non-crystalline TiO$_2$ with 4.1 surface OH groups per square nanometer, tricarbonyl(trimethylenemethane)ruthenium adsorbed on a full inhibitor layer of ethanol (bound by EtOH + OH* → C2H5O* + H2O; 4.1 per nm²), less one molecule per cell,, 1.46 nm² cell; transition-state theory on ωB97M-V//r2SCAN+rVV10 (remark: not checked against measurements; one patch of a glass that a learned potential made; with estimated vibrations); Arrhenius activation energy of molecular desorption (250 °C): 0.59 eV; log10 of the rate constant of molecular desorption in s⁻¹ (150 °C): 10.5; log10 of the rate constant of molecular desorption in s⁻¹ (250 °C): 11.8; log10 of the rate constant of molecular desorption in s⁻¹ (350 °C): 12.7
Ir (space group Fm-3m), free-standing 1.24 nm diameter [110] nanowire, 23 atoms per repeat; PBEsol + non-self-consistent spin-orbit coupling on rescaled r2SCAN geometries (remark: functionals differ widely on its moments; its moments gain little, and may vanish with more k-points); density of states at the Fermi level: 1.49 states/(eV atom)
Ni/Si-terminated NiSi(111) with adsorbed CH$_3$CN; optB88-vdW//rev-vdW-DF2 (remark: the same calculation in rev-vdW-DF2 missed its lab check); adsorption energy (negative if bound): -1.83 eV; formation energy (against CH4(g), NH3(g) and H2(g)): 1.47 eV
AlMe2Cl adsorbed on amorphous InGaZnO4 with 6.9 OH per nm², coverage 0.86 per nm², intact; rev-vdW-DF2//r2SCAN+rVV10 (remark: not checked against measurements; one small patch, and a learned potential made the glass; counts from the monomer, though the vapour can be largely dimers; the surface is metastable, as it has a lower form; a bond of the surface opens); adsorption energy (negative if bound): -1.96 eV